DFT results

We ran r2SCAN on an O dangling bond (backed by one Si) with added F near the interface of SiO2 on Si(001) (4.0 Å into the a-SiO2 from interface 1) (remark: one site in one model; the site was built around H, so may be tight; a lower structure may be missing; the passivant doesn't stay bonded at the defect; the defect moves or rebonds away from this site; not checked against measurements) and found that its E_bind(F) referenced to F interstitial 4.3 Å deep in a-SiO2, EF = EV of Si, positive for binding is -0.79 eV, its F binding energy (positive if bound) relative to interstitial F 4.3 Å into amorphous SiO2, Fermi level at mid-gap of Si is -1.05 eV and its F binding energy (positive if bound) relative to interstitial F 4.3 Å into amorphous SiO2, Fermi level at the CBM of Si is -1.05 eV.